Simulation summary

An ordered alloy with Te substituting for 1 of 16 Si atoms in Si (space group Fd-3m, no. 227) (neutral Si15Te supercell, space group R3m, (111)[11-2] shear, all other stress components relaxed) was studied in r²SCAN (remark: not checked against measurements; another distortion may set in much earlier; the structure may change to another form before the highest stress; the cell distorts with no load, and only one orientation of that was followed; a metastable form, as the cell has a lower one with no load; earlier instabilities weren't tested), where its engineering shear strain at the peak stress equals 42 % and its change in the ideal shear strength from the pure host's equals -19.3 %.